DFT results

asymmetric Σ23 high-angle grain boundary of bcc Mo, (5 1̄4 3)/(5̄ 1̄3 6), 40.5°, hosting an C interstitial, stability rank 34 (of 82 sites, from the most stable down) by ML interatomic potential, 0.66 solute atoms per nm² of area; PBEsol + Landauer transport (remark: the same calculation in r2SCAN missed its lab check on pure metals' clean boundaries); RA_doped − RA_clean: 0.057 fΩ m²; ASR (area-specific resistance): 0.949 fΩ m²; mean reflection coefficient for electrons arriving from the (5 1̄4 3) grain: 54.6 %; mean reflection coefficient for electrons arriving from the (5̄ 1̄3 6) grain: 54.1 %; specific Landauer conductance (per unit area): 0.5731 ×10¹⁵ S/m²
Sc at the Σ11 (113) symmetric tilt boundary about [11̄0] in fcc Cu, substitutional (Cu replaced), solute loading 1.18 atoms per nm²; r2SCAN + Landauer transport (remark: this method missed its lab check on pure metals' clean boundaries; may not be converged); RA_doped − RA_clean: 0.0966 fΩ m²; ASR (area-specific resistance): 0.162 fΩ m²; average reflection probability R: 15.5 %; specific Landauer conductance (per unit area): 0.9585 ×10¹⁵ S/m²